Simulation summary

PBEsol on r2SCAN geometries predicts that vacancy-mediated migration of Ag in titanium trialuminide (TiAl3) in I4/mmm (replacing aluminum, with an aluminum-site vacancy as its partner) (remark: not checked against measurements; the host rearranges differently round the pair and the lone vacancy) has a solute-vacancy binding energy (positive if they attract) of 0.32 eV.